When Lu2Ni6Zn11 [R32] is calculated with DFT (r2SCAN), the crystal density is 8.98 g/cm³, the signed distance to the hull of all other phases (positive above) is 29 meV/atom, the cohesion energy is 3.08 eV per atom and the total density of states (TDOS) at EF is 0.60 per eV per atom.